First-principles data

Y2CuAu (Amm2, #38) by r²SCAN -> states at the Fermi level per eV per atom of its element (Y 4d) 1.02, states at the Fermi level per eV per atom of its element (Cu 3d) 0.055, states at the Fermi level per eV per atom of its element (Au 5d) 0.046
La2NS (R-3m, #166) by r²SCAN -> states at the Fermi level per eV per atom of its element (La 5d) 0.61, states at the Fermi level per eV per atom of its element (La 4f) 0.095, states at the Fermi level per eV per atom of its element (N 2p) 0.056, states at the Fermi level per eV per atom of its element (S 3p) 0.062
K4PaPu3Te8 (R-3m) by r²SCAN+rVV10 -> states at the Fermi level per eV per atom of its element (Pa 6d) 0.12, states at the Fermi level per eV per atom of its element (Pa 5f) 1.00, states at the Fermi level per eV per atom of its element (Pu 6d) 0.14, states at the Fermi level per eV per atom of its element (Pu 5f) 3.16, states at the Fermi level per eV per atom of its element (Te 5s) 0.002, states at the Fermi level per eV per atom of its element (Te 5p) 0.021
TiRhPtSn (I-4m2, #119) by r²SCAN -> states at the Fermi level per eV per atom of its element (Ti 3d) 0.45, states at the Fermi level per eV per atom of its element (Rh 4d) 0.29, states at the Fermi level per eV per atom of its element (Pt 5d) 0.16, states at the Fermi level per eV per atom of its element (Sn 5s) 0.006, states at the Fermi level per eV per atom of its element (Sn 5p) 0.13
Sc2NiSi2 (P4/mbm, #127) by r²SCAN -> states at the Fermi level per eV per atom of its element (Sc 3d) 0.59, states at the Fermi level per eV per atom of its element (Ni 3d) 0.37, states at the Fermi level per eV per atom of its element (Si 3p) 0.12
LaNi2Zn9 (I41/amd) by r²SCAN -> states at the Fermi level per eV per atom of its element (La 5d) 1.13, states at the Fermi level per eV per atom of its element (La 4f) 0.16, states at the Fermi level per eV per atom of its element (Ni 3d) 0.85, states at the Fermi level per eV per atom of its element (Zn 3d) 0.011
Cr3RuRh2 (P4/mmm, #123) by r²SCAN -> states at the Fermi level per eV per atom of its element (Cr 3d) 1.01, states at the Fermi level per eV per atom of its element (Ru 4d) 1.10, states at the Fermi level per eV per atom of its element (Rh 4d) 0.69
NiBiAs (P21/c, #14) by r²SCAN -> states at the Fermi level per eV per atom of its element (Ni 3d) 0.50, states at the Fermi level per eV per atom of its element (Bi 6s) 0.051, states at the Fermi level per eV per atom of its element (Bi 6p) 0.29, states at the Fermi level per eV per atom of its element (As 4s) 0.044, states at the Fermi level per eV per atom of its element (As 4p) 0.36